## Ba2Rb2SbP (No. 187)
r²SCAN results
net magnetization: 0.00 μB per atom